crystal  symmetry  system  method  vacuum work function [eV]
Mn2Ge  P-62m, no. 189  (10-10) surface, top layer Mn, then Ge, Mn and Mn2Ge  DFT-r2SCAN  4.2